First-principles data

1. reduced-density amorphous InGaZnO4 (ρ = 4.75 g cm⁻³), O atom (bonded to 2 In and 2 Ga at 1.88 to 2.39 Å), melt-quench model no. 7, without defects: HSE06 on r²SCAN geometries (remark: such values missed their lab check; a learned potential made the glass) quadrupole coupling C_Q of ¹⁷O 3.76 MHz